Computed values

[ωB97M-V//r2SCAN+rVV10] F atom adsorbed on bare GaP(110), coverage of 0.80 nm⁻² (remark: the same calculation in r2SCAN+rVV10 missed its lab check): energy of adsorption, negative when adsorption is favorable = -3.40 eV, ΔE_ads relative to ½ F₂(g) = -2.59 eV
[rev-vdW-DF2//r2SCAN+rVV10] H2S adsorbed on fluorinated anatase TiO2(001), with 4.7 terminal F per nm², not dissociated, surface concentration 0.78E14 cm-2 (remark: not checked against measurements; the real surface's reconstruction is left out): energy of adsorption, negative when adsorption is favorable = -0.51 eV
[rev-vdW-DF2] SiClI₃ adspecies on the Si termination of C54 TiSi₂(111) (remark: this method missed its lab check): Ead (negative = bound) = -0.73 eV, formation energy relative to HCl(g), SiH₄(g), HI(g) and H₂(g) = -3.48 eV
[r2SCAN+rVV10] CO adsorbed on bare CoSi2(111), ending in a Si-Co-Si trilayer, coverage 0.91 per nm², intact (remark: not checked against measurements): energy of adsorption, negative when adsorption is favorable = -1.95 eV